DFT results

r²SCAN+rVV10 run on SiO₂ in non-crystalline form, reaction Si-O + H2 → Si-H + H-O of one molecule with one Si-O bond, for one representative 1.63 Å Si–O bond, attacked Si coordinated by 4 O, leaving O by 2 Si, Si–O–Si angle 128° (remark: barely checked against measurements; a learned potential made the glass; probably about 0.2 eV too low, to judge by coupled cluster on molecules) finished: transition-state energy (relative to the free gas and the empty glass) = 2.51 eV, activation barrier (from the molecule's lowest state beside the bond) = 2.65 eV
ωB97M-V//r²SCAN+rVV10 run on AlN(0001) with a mixed 3:1 NH₂:NH₃ termination, one group on every top Al atom, reaction N-H* + MoO2(acac)2 → N-MoO2(acac)* + Hacac (MoO2(acac)2 = bis(acetylacetonato)dioxomolybdenum), slab cell with a surface area of 1.00 nm² (remark: r2SCAN+rVV10 missed its lab check on barriers; a higher saddle may lie on the way; an unconfirmed saddle; the polar slab has an unscreened field) finished: transition-state energy (relative to the separated reactants) = 0.88 eV
rev-vdW-DF2//r²SCAN+rVV10 run on bare W(110) slab, reaction MoCl5 → MoCl4* + Cl* at a full inhibitor layer of dichlorodimethylsilane (bound by SiMe2Cl2 → SiC2H6* + 2 Cl*; 2.0 per nm²), slab cell with a surface area of 1.48 nm² (remark: not checked against measurements; an unconfirmed saddle; the inhibitors move aside, over an unknown barrier) finished: transition-state energy (relative to the separated reactants) = -3.16 eV, shift of the transition-state energy by the inhibitor (inhibited less uninhibited surface, each at its best site) = 2.97 eV
r²SCAN+rVV10 run on bare Cu(111) slab, reaction HfCp(NMe2)3 → Hf(C5H5)(NMe2)2* + NMe2* (HfCp(NMe2)3 = (cyclopentadienyl)tris(dimethylamido)hafnium) at a full inhibitor layer of acetylacetone (enol) (bound by Hacac → C5H7O2* + ½ H2; 2.7 per nm²), less one molecule per cell,, slab cell with a surface area of 1.48 nm² (remark: not checked against measurements; an unconfirmed saddle; the inhibitors move aside, over an unknown barrier) finished: transition-state energy (relative to the separated reactants) = 0.04 eV, activation barrier (from the adsorbed state) = 1.18 eV, shift of the transition-state energy by the inhibitor (inhibited less uninhibited surface, each at its best site) = 0.81 eV
optB88-vdW//r²SCAN+rVV10 run on bare Ru(0001), reaction C5H7O2* + H2 → Hacac + H* at a full inhibitor layer of acetylacetone (enol) (bound by Hacac → C5H7O2* + ½ H2; 2.5 per nm²), 1.57 nm² cell (remark: r2SCAN+rVV10 missed its lab check on layers' densities and losses) finished: transition-state energy (relative to the separated reactants) = 0.12 eV, largest barrier from a minimum on the path itself = 0.57 eV, reaction energy (from the separated reactants to the adsorbed products) = 0.01 eV, reaction energy (from the separated reactants to the separated products) = 1.42 eV, reaction energy (from the separated reactants to the separated products, with the surface annealed) = 1.13 eV, desorption energy of the gaseous product = 1.41 eV
HSE06-D3(BJ)//r²SCAN+rVV10 run on (0001) surface of wurtzite CoO bearing 5.7 bridging OH groups per square nanometre, representing cobalt native oxide, reaction O-H* + HfCl4 → O-HfCl3* + HCl at a full inhibitor layer of aniline (bound by aniline + OH* → C6H6N* + H2O; 3.6 per nm²), slab cell with a surface area of 1.40 nm² (remark: not checked against measurements; a higher saddle may lie on the way; from a constrained structure, not a true saddle) finished: transition-state energy (relative to the separated reactants) = -1.78 eV, activation barrier (from the adsorbed state) = 0.89 eV, shift of the transition-state energy by the inhibitor (inhibited less uninhibited surface, each at its best site) = 0.92 eV
HSE06-D3(BJ)//r²SCAN+rVV10 run on Cu₂O(100) with 5.6×10¹⁴ cm⁻² bridging OH (copper native oxide model), reaction Ru(EtCp)2 → C14H17Ru* + H* (by C-H scission, and then H2O leaves to the gas; Ru(EtCp)2 = bis(ethylcyclopentadienyl)ruthenium) at a full inhibitor layer of bis(dimethylamino)dimethylsilane (bound by SiMe2(NMe2)2 + H* → SiC4H12N* + C2H7N; 1.4 per nm²), less one molecule per cell,, slab cell with a surface area of 1.43 nm² (remark: not checked against measurements) finished: transition-state energy (relative to the separated reactants) = 0.38 eV, activation barrier (from the adsorbed state) = 1.82 eV, shift of the transition-state energy by the inhibitor (inhibited less uninhibited surface, each at its best site) = -0.06 eV, reaction energy (from the separated reactants to the adsorbed products) = -0.01 eV, reaction energy (from the separated reactants to the separated products) = -0.52 eV
RPBE//r²SCAN+rVV10 run on Si(100)-(2×1) passivated with one Cl per dimer atom (two per dimer), etch step (*Ge)SiCl3 + Cl(g) → *Ge• + SiCl4(g) (Cl• breaking the last Si-Ge back bond, from the Si side; once the site has reacted with 2 Cl2; Ge in place of three of the site's Si neighbours), A = 1.18 nm² per surface cell (remark: r2SCAN+rVV10 missed its lab check on barriers; a lower path may exist; includes the strain of a crowded layer; semilocal DFT tends to lower or remove radicals' barriers; without the halogen atom's spin-orbit coupling) finished: transition-state energy (relative to the separated reactants) = 0.28 eV
r²SCAN+rVV10 run on pristine TiN(100), reaction iPrOH → C3H7O* + H* (by C-H scission, on the surface's metal atoms; iPrOH = isopropanol), slab cell with a surface area of 1.16 nm² (remark: this method missed its lab check on barriers) finished: transition-state energy (relative to the separated reactants) = 0.85 eV
rev-vdW-DF2//r²SCAN+rVV10 run on bare Co(0001) slab, reaction C6H17N2Si* + H2 → SiMe2(NMe2)2 + H* at a full inhibitor layer of bis(dimethylamino)dimethylsilane (bound by SiMe2(NMe2)2 → SiC6H17N2* + ½ H2; 0.7 per nm²), slab cell with a surface area of 1.47 nm² (remark: r2SCAN+rVV10 missed its lab check on layers' densities and losses; a higher saddle may lie on the way) finished: transition-state energy (relative to the separated reactants) = 0.34 eV
rev-vdW-DF2 on r²SCAN+rVV10 geometries run on amorphous SiOCN containing 11 atomic percent hydrogen (modeled as Si₄₀O₄₀N₁₈C₁₀H₁₄), reaction Si-N + NH3 → Si-NH2 + H-N of one molecule with one Si-N bond, one typical site, d(Si–N) = 1.77 Å, ∠Si–N–Si = 107° and 122° to this bond, attacked Si coordination 1 O + 2 N + 1 C, leaving N coordination 3 Si (remark: barely checked against measurements; the glass is a bond-switching model; probably about 0.2 eV too low, to judge by coupled cluster on molecules; leaves out any barrier to the bond's final parting) finished: transition-state energy (relative to the free gas and the empty glass) = 3.46 eV
rev-vdW-DF2 on r²SCAN+rVV10 geometries run on organosilicate glass (SiCOH) with CH3/Si = 1/3 (Si₃₀C₁₀O₅₅H₃₀ model), reaction Si-O + H2 → Si-H + H-O of one molecule with one Si-O bond, for one representative 1.6 Å Si–O bond, attacked Si coordinated by 4 O, leaving O by 2 Si, Si–O–Si angle 164° (remark: barely checked against measurements; the glass is a bond-switching model; probably about 0.2 eV too low, to judge by coupled cluster on molecules) finished: transition-state energy (relative to the free gas and the empty glass) = 2.58 eV, activation barrier (from the molecule's lowest state beside the bond) = 2.63 eV